Computed values

| formula | symmetry | case | method | remark | Np↑ − Np↓ in the atom's PAW sphere [electrons] |
|---|---|---|---|---|---|
| wurtzite gallium nitride | P6_3mc | Zn substituting for Ga paired with a N-site vacancy (ZnGa–VN), charge +1, spin 1/2, about Cs symmetry, nucleus: N with 4 Ga at 1.90 to 1.98 Å, 1.9 Å from the atom with the most spin, mean of 2 alike | DFT-HSE06 | this charge is never the stable one | 0.021 |